Calculated properties

With DFT (r2SCAN), we obtain for Ag2Au2Pd (space group P-1, triclinic) a palladium 4d density of states at the Fermi energy per eV per palladium atom of 0.32, a silver 4d density of states at the Fermi energy per eV per silver atom of 0.044 and a gold 5d density of states at the Fermi energy per eV per gold atom of 0.071.
Calculations on CoNiZr2 (space group P-1, triclinic) with DFT (r2SCAN) yield a zirconium 4d density of states at the Fermi energy per eV per zirconium atom of 0.93, a cobalt 3d density of states at the Fermi energy per eV per cobalt atom of 0.56 and a nickel 3d density of states at the Fermi energy per eV per nickel atom of 0.31.
Calculations on Pd3YZn2 (space group P6/mmm, hexagonal) with DFT (r2SCAN) yield an yttrium 4d density of states at the Fermi energy per eV per yttrium atom of 0.79, a palladium 4d density of states at the Fermi energy per eV per palladium atom of 0.17 and a zinc 3d density of states at the Fermi energy per eV per zinc atom of 0.013.
With r2SCAN+rVV10, we obtain for AgInSe2 (space group R3m, rhombohedral) a silver 4d density of states at the Fermi energy per eV per silver atom of 0.16, an indium 5s density of states at the Fermi energy per eV per indium atom of 0.058, an indium 5p density of states at the Fermi energy per eV per indium atom of 0.045 and a selenium 4p density of states at the Fermi energy per eV per selenium atom of 0.22.
Calculations on GaNi2RhSc4 (space group R-3m, rhombohedral) with DFT (r2SCAN) yield a scandium 3d density of states at the Fermi energy per eV per scandium atom of 0.33, a nickel 3d density of states at the Fermi energy per eV per nickel atom of 0.42, a rhodium 4d density of states at the Fermi energy per eV per rhodium atom of 0.20, a gallium 4s density of states at the Fermi energy per eV per gallium atom of 0.011 and a gallium 4p density of states at the Fermi energy per eV per gallium atom of 0.39.
Calculations on Au3Ga4MgSr2 (space group P-4m2, tetragonal) with DFT (r2SCAN) yield a strontium 4d density of states at the Fermi energy per eV per strontium atom of 0.52, a gold 5d density of states at the Fermi energy per eV per gold atom of 0.11, a gallium 4s density of states at the Fermi energy per eV per gallium atom of 0.055 and a gallium 4p density of states at the Fermi energy per eV per gallium atom of 0.65.
With r2SCAN+rVV10, we obtain for YScSb2 (space group P4/mmm) an yttrium 4d density of states at the Fermi energy per eV per yttrium atom of 0.14, a scandium 3d density of states at the Fermi energy per eV per scandium atom of 0.18, an antimony 5s density of states at the Fermi energy per eV per antimony atom of 0.001 and an antimony 5p density of states at the Fermi energy per eV per antimony atom of 0.082.
With r2SCAN+rVV10, we obtain for Ba2La4Bi3N2 (space group I4/mmm) a barium 5d density of states at the Fermi energy per eV per barium atom of 0.093, a lanthanum 5d density of states at the Fermi energy per eV per lanthanum atom of 0.60, a lanthanum 4f density of states at the Fermi energy per eV per lanthanum atom of 0.047, a bismuth 6s density of states at the Fermi energy per eV per bismuth atom of 0.002, a bismuth 6p density of states at the Fermi energy per eV per bismuth atom of 0.084 and a nitrogen 2p density of states at the Fermi energy per eV per nitrogen atom of 0.033.
With DFT (r2SCAN), we obtain for Fe3Ni (space group Pm-3n, cubic) an iron 3d density of states at the Fermi energy per eV per iron atom of 0.55 and a nickel 3d density of states at the Fermi energy per eV per nickel atom of 0.65.
With r2SCAN+rVV10, we obtain for RbPtNpS3 (space group Cmcm) a platinum 5d density of states at the Fermi energy per eV per platinum atom of 0.46, a neptunium 6d density of states at the Fermi energy per eV per neptunium atom of 0.045, a neptunium 5f density of states at the Fermi energy per eV per neptunium atom of 0.53 and a sulfur 3p density of states at the Fermi energy per eV per sulfur atom of 0.18.
With DFT (r2SCAN), we obtain for FeRh9Ti2 (space group P4/mmm, tetragonal) a titanium 3d density of states at the Fermi energy per eV per titanium atom of 0.51, an iron 3d density of states at the Fermi energy per eV per iron atom of 0.44 and a rhodium 4d density of states at the Fermi energy per eV per rhodium atom of 0.67.
Calculations on CuMg4Y (space group Cmmm, orthorhombic) with DFT (r2SCAN) yield an yttrium 4d density of states at the Fermi energy per eV per yttrium atom of 1.12 and a copper 3d density of states at the Fermi energy per eV per copper atom of 0.073.